First-principles data

Crystal, Space group, Theory, Effective mass of electrons [m₀], experiment
NaAu(IO3)4, P21/c, r²SCAN, 7.20, -
Ga₁₀Sr₃GeO₂₀, C2/m, r²SCAN, 0.34, -
LiAgTe, F-43m, r²SCAN, 0.10, -
InF₂, C2/c, r²SCAN, 0.54, -
(NH4)3KCu2Cl8·4H2O, P-4, r2SCAN+rVV10, 36.00, -
RbGdN₄H₈, C2/c, r²SCAN, 0.49, -
vacancy-ordered double perovskite cesium hexachlorostannate, Fm3̄m, r2SCAN+rVV10, 0.57, -
MgSr₃Ge₂O₈, C2/c, r²SCAN, 0.42, -
Au₂K₄IBr, P2/m, r2SCAN+rVV10, 0.52, -
CdTlNaCl₆, P3̄1c, r2SCAN+rVV10, 0.90, -
2H-molybdenum sulfide selenide, -, r2SCAN+rVV10, 0.64, -
KTaN2, I-42d, r²SCAN, 0.87, -
GaScMgS₄, Imma, r²SCAN, 0.28, -
Pt₃CuNa₄O₈, C2/m, r²SCAN, 39.00, -
Sr₂P₇Br, P2₁/m, r²SCAN, 0.67, -
RbCsSiTeSeS, C2/m, r2SCAN+rVV10, 1.20, -
Hf₃InF₁₅, R3̄c, r²SCAN, 2.20, -
Sr₂OTe, Cmcm, r2SCAN+rVV10, 0.40, -
RbUNbO6, Imma, r²SCAN, 26.00, -
C₁₀H₁₀CuN₆O₆, P1̄, r2SCAN+rVV10, 36.00, -
Cd₃LiCsO₄, Cm, r²SCAN, 0.29, -
Bi₄Au₃Sm₃, I4̄3d, r2SCAN+rVV10, 0.20, -
ThCu₂Rb₂Te₄, C2/m, r2SCAN+rVV10, 0.60, -
C₂H₂AgN₇O₄, P2₁2₁2₁, r2SCAN+rVV10, 7.50, -
ZnInGaO4, R3m, r²SCAN, 0.23, ZnInGaO4 (amorphous): electron mass 0.34 m_e
LuLiK₂As₂, Ibam, r2SCAN+rVV10, 1.20, -
aluminum sulfide, Fddd, r²SCAN, 0.56, -
TaCs₂Br₅Cl, I4mm, r2SCAN+rVV10, 1.90, -
K₃AsSe₃, P2₁3, r2SCAN+rVV10, 8.50, -
Mo₂LaF₁₁, Ibam, r2SCAN+U, 3.30, -
Sc3BS6, Cmc21, r²SCAN, 1.00, -
C5H14AsF3O2P2, P-1, r2SCAN+rVV10, 2.40, -